Rb2PoBr6 (Fm-3m), Sb substituting for Po, 1 in 4
functional: DD-RSH-CAM
remark: doubtful
calculated widest gap near the Fermi level: 1.691 eV

Ti2SnN (P63/mmc), Pb_Sn center, site fraction 1/8
functional: r2SCAN+SOC
density of states within about 0.4 eV of the Fermi level: 0.622 states/eV per atom